crystal & space group & system & theory & remark & electron affinity χ [eV] \\
\hline
indium(III) telluride (In$_{2}$Te$_{3}$) & P1, #1 & ultrathin sheet, thickness of 3 layers & LDA & doubtful & 5.42 \\